{"formula": "BaSr2Lu2O6", "sg": "I4/mmm", "xc": "LDA", "m_h* (harmonic average over directions) [m0]": 1.589}
{"formula": "MgZn4S4Se", "sg": "Imm2", "xc": "vdW-DF3-opt2", "m_h* (harmonic average over directions) [m0]": 0.429}
{"formula": "Cu12Ga3Ge", "sg": "Fmm2", "case": "-0.5% biaxial strain in the (100) plane", "xc": "r2SCAN", "calculated VBM–CBM gap [eV]": 0.00}
{"formula": "AgGa2S3Cl", "sg": "Cm", "xc": "DD-r2SCANH", "calculated lowest direct bandgap [eV]": 3.136}